According to r2SCAN meta-GGA, Au8Pt [I4/mmm, no. 139] has a mean Bader charge (Pt) of -0.11 e and a mean Bader charge (Au) of 0.01 e.

At the r2SCAN+rVV10 level, ordered Cs2Rb0.5Na0.5Bi [P-6m2, no. 187] shows a mean Bader charge (Cs) of 0.62 e, a mean Bader charge (Rb) of 0.65 e, a mean Bader charge (Na) of 0.74 e and a mean Bader charge (Bi) of -1.93 e.

At the r2SCAN+rVV10 level, Rb3CeSc2Se6 [C2/m] shows a mean Bader charge (Rb) of 0.78 e, a mean Bader charge (Ce) of 1.80 e, a mean Bader charge (Sc) of 1.83 e and a mean Bader charge (Se) of -1.30 e.

According to r2SCAN meta-GGA, Ba2Pt9Al16 [Immm] has a mean Bader charge (Ba) of 1.20 e, a mean Bader charge (Pt) of -3.52 e and a mean Bader charge (Al) of 1.83 e.

At the r2SCAN meta-GGA level, Co3Pd5 [Cmmm] shows a mean Bader charge (Co) of 0.46 e and a mean Bader charge (Pd) of -0.28 e.

According to r2SCAN meta-GGA, Sr2Cl2Se2O8 [C2/m, no. 12] has a mean Bader charge (Sr) of 1.72 e, a mean Bader charge (Se) of 3.01 e, a mean Bader charge (Cl) of 0.00 e and a mean Bader charge (O) of -1.18 e.

At the r2SCAN+rVV10 level, In5Cl4F3 [C2/m, no. 12] shows a mean Bader charge (In) of 1.05 e, a mean Bader charge (Cl) of -0.71 e and a mean Bader charge (F) of -0.81 e.

According to r2SCAN+rVV10, HfUS4 [Imma, no. 74] has a mean Bader charge (U) of 2.12 e, a mean Bader charge (Hf) of 2.21 e and a mean Bader charge (S) of -1.08 e.

At the r2SCAN meta-GGA level, willemite-type Zn2GeO4 shows a mean Bader charge (Zn) of 1.36 e, a mean Bader charge (Ge) of 2.48 e and a mean Bader charge (O) of -1.30 e.

According to r2SCAN meta-GGA, Mo2NbTi8 [C2/m, no. 12] has a mean Bader charge (Ti) of 0.65 e, a mean Bader charge (Nb) of -1.39 e and a mean Bader charge (Mo) of -1.92 e.

According to r2SCAN+rVV10, InAc2CaN [P4/mmm, no. 123] has a mean Bader charge (Ca) of 1.30 e, a mean Bader charge (Ac) of 1.45 e, a mean Bader charge (In) of -2.21 e and a mean Bader charge (N) of -2.00 e.

At the r2SCAN meta-GGA level, Au5CuSi [P4/mmm, no. 123] shows a mean Bader charge (Cu) of 0.42 e, a mean Bader charge (Au) of -0.29 e and a mean Bader charge (Si) of 1.04 e.

At the r2SCAN meta-GGA level, GaPd2MgSr [I-4m2, no. 119] shows a mean Bader charge (Sr) of 1.39 e, a mean Bader charge (Mg) of 1.50 e, a mean Bader charge (Pd) of -1.43 e and a mean Bader charge (Ga) of -0.03 e.

At the r2SCAN meta-GGA level, YMgCu [Cmcm] shows a mean Bader charge (Y) of 1.45 e, a mean Bader charge (Mg) of 1.08 e and a mean Bader charge (Cu) of -2.53 e.

At the r2SCAN+rVV10 level, BaSrLa2Se4 [P2/m] shows a mean Bader charge (Ba) of 1.28 e, a mean Bader charge (Sr) of 1.44 e, a mean Bader charge (La) of 1.64 e and a mean Bader charge (Se) of -1.50 e.

According to r2SCAN+U, NiZnTl2F6 [P4/mmm, no. 123] has a mean Bader charge (Tl) of 0.89 e, a mean Bader charge (Zn) of 1.52 e, a mean Bader charge (Ni) of 1.50 e and a mean Bader charge (F) of -0.80 e.

According to r2SCAN meta-GGA, Cu3Rh2Sc4 [C2/m, no. 12] has a mean Bader charge (Sc) of 1.50 e, a mean Bader charge (Rh) of -1.81 e and a mean Bader charge (Cu) of -0.80 e.

At the r2SCAN+rVV10 level, AuCuNa2Br6 [P1, no. 1] shows a mean Bader charge (Na) of 0.88 e, a mean Bader charge (Cu) of 0.68 e, a mean Bader charge (Au) of 0.49 e and a mean Bader charge (Br) of -0.49 e.

According to r2SCAN meta-GGA, Au7Zn2Al [C2/c] has a mean Bader charge (Au) of -0.48 e, a mean Bader charge (Zn) of 0.67 e and a mean Bader charge (Al) of 2.01 e.

At the r2SCAN+rVV10 level, La3Se5 [P63/mcm, no. 193] shows a mean Bader charge (La) of 1.82 e and a mean Bader charge (Se) of -1.09 e.

At the r2SCAN meta-GGA level, PtPd2Ca2 [C2/c, no. 15] shows a mean Bader charge (Ca) of 1.38 e, a mean Bader charge (Pd) of -0.79 e and a mean Bader charge (Pt) of -1.18 e.

At the r2SCAN meta-GGA level, ThH2Se [Pmmn, no. 59] shows a mean Bader charge (Th) of 2.28 e, a mean Bader charge (H) of -0.59 e and a mean Bader charge (Se) of -1.10 e.

According to r2SCAN+rVV10, C15H10Cl2O2 [P-1, no. 2] has a mean Bader charge (C) of 0.11 e, a mean Bader charge (H) of 0.13 e, a mean Bader charge (O) of -1.23 e and a mean Bader charge (Cl) of -0.23 e.

According to r2SCAN meta-GGA, ZrSrO3 [C2/m, no. 12] has a mean Bader charge (Sr) of 1.60 e, a mean Bader charge (Zr) of 2.62 e and a mean Bader charge (O) of -1.41 e.

According to r2SCAN meta-GGA, Ga4CuPt [P4/mmm, no. 123] has a mean Bader charge (Pt) of -1.35 e, a mean Bader charge (Cu) of -0.53 e and a mean Bader charge (Ga) of 0.47 e.

According to r2SCAN meta-GGA, Bi2Mo2O7(TeO3)2 [P-1] has a mean Bader charge (Bi) of 2.13 e, a mean Bader charge (Mo) of 2.80 e, a mean Bader charge (Te) of 2.40 e and a mean Bader charge (O) of -1.13 e.

At the r2SCAN meta-GGA level, cubic perovskite BaGeO3 [Pm-3m] shows a mean Bader charge (Ba) of 1.57 e, a mean Bader charge (Ge) of 2.47 e and a mean Bader charge (O) of -1.35 e.

At the r2SCAN meta-GGA level, YSc2N3 [P-3m1] shows a mean Bader charge (Y) of 1.93 e, a mean Bader charge (Sc) of 1.89 e and a mean Bader charge (N) of -1.91 e.

According to r2SCAN meta-GGA, Ni6CrMg [P4/mmm, no. 123] has a mean Bader charge (Mg) of 1.58 e, a mean Bader charge (Cr) of 0.87 e and a mean Bader charge (Ni) of -0.41 e.

According to r2SCAN+rVV10, Hg2H3S2 [P1, no. 1] has a mean Bader charge (Hg) of 0.20 e, a mean Bader charge (H) of 0.02 e and a mean Bader charge (S) of -0.24 e.

At the r2SCAN meta-GGA level, SnAg3Br2F6 [C2/m, no. 12] shows a mean Bader charge (Ag) of 0.78 e, a mean Bader charge (Sn) of 2.82 e, a mean Bader charge (Br) of -0.32 e and a mean Bader charge (F) of -0.75 e.

At the r2SCAN+U+rVV10 level, Fe2MnI6Br2 [P-3, no. 147] shows a mean Bader charge (Mn) of 1.21 e, a mean Bader charge (Fe) of 1.22 e, a mean Bader charge (I) of -0.45 e and a mean Bader charge (Br) of -0.47 e.